Computed values

Crystal & Symmetry & Theory & Result \\
\hline
ScCoSb & P-62m & r2SCAN meta-GGA & elastic stiffness C11 153 GPa; elastic stiffness C12 65.4 GPa; elastic stiffness C13 80.9 GPa; elastic stiffness C33 196 GPa; elastic stiffness C44 68.1 GPa \\
MnPd$_2$Pt$_5$ & I4/mmm, #139 & r2SCAN meta-GGA & on-site magnetic moment m_Mn 4.07 μ_B; on-site magnetic moment m_Pd 0.16 μ_B \\
HfRhPdGa & I$\bar{4}$m2, #119 & r2SCAN meta-GGA & elastic stiffness C11 214 GPa; elastic stiffness C12 192 GPa; elastic stiffness C13 152 GPa; elastic stiffness C33 276 GPa; elastic stiffness C44 71.7 GPa; elastic stiffness C66 142 GPa \\
V$_2$Mo$_2$O$_{11}$ & R$\bar{3}$m, #166 & r²SCAN+rVV10 & B$_0$ 67 GPa \\
CoFeP$_4$O$_{12}$ & C2/c, #15 & r²SCAN+U & elastic stiffness C44 30.5 GPa; elastic stiffness C55 35.0 GPa; elastic stiffness C66 36.5 GPa; elastic stiffness C15 4.1 GPa; elastic stiffness C25 -6.2 GPa; elastic stiffness C35 -1.0 GPa \\
La3Te2S & C2/m & r²SCAN+rVV10 & elastic stiffness C11 106 GPa; elastic stiffness C12 37.6 GPa; elastic stiffness C13 53.2 GPa; elastic stiffness C22 107 GPa; elastic stiffness C23 53.4 GPa; elastic stiffness C33 92.0 GPa \\
Sc$_3$CuGa$_5$ & P$\bar{6}$2m, #189 & r2SCAN meta-GGA & d$_{NN}$(Ga–Ga) 2.56 Å; d$_{NN}$(Cu–Ga) 2.57 Å; d$_{NN}$(Sc–Cu) 2.74 Å \\
MoCrB$_2$ & I$\bar{4}$m2, #119 & r2SCAN meta-GGA & shear modulus 219 GPa; E 518 GPa; Poisson's ratio ν 0.19; theoretical density 7.45 g/cm³; bulk modulus under hydrostatic loading 274 GPa; universal anisotropy index (5G_V/G$_R$ + K$_V$/K$_R$ − 6) 0.08 \\